Task: estimate the r2SCAN+rVV10 result for the band of the antisymmetric Si-Cl stretch of Cl bonded to Si (2 modes per cell) at the reacting site after the step O-H* + Si(nPr)Cl3 → O-SiCl3* + C3H8 on SiO2(101) (α-cristobalite, 4.9 single silanols/nm²) (1.6 nm² surface cell) (remark: not checked against measurements; the product may have lower forms).
Answer: out-of-plane IR intensity per cell 1.2 km/mol